At the r2SCAN+rVV10 level, CaFSe2Sn (P4/nmm) shows a mean Bader charge (Ca) of 1.61 e, a mean Bader charge (Sn) of 1.09 e, a mean Bader charge (Se) of -0.92 e and a mean Bader charge (F) of -0.85 e.
At the r²SCAN level, Co6Ge6Tb (P6/mmm) shows a mean Bader charge (Tb) of 1.50 e, a mean Bader charge (Co) of -0.13 e and a mean Bader charge (Ge) of -0.12 e.
At the r²SCAN level, Bi2Ge2Mg5 (Cmce) shows a mean Bader charge (Mg) of 1.55 e, a mean Bader charge (Ge) of -2.23 e and a mean Bader charge (Bi) of -1.63 e.
According to r2SCAN+rVV10, C13H7ClN2O2 (P-1) has a mean Bader charge (C) of 0.34 e, a mean Bader charge (H) of 0.10 e, a mean Bader charge (O) of -1.20 e, a mean Bader charge (N) of -1.28 e and a mean Bader charge (Cl) of -0.24 e.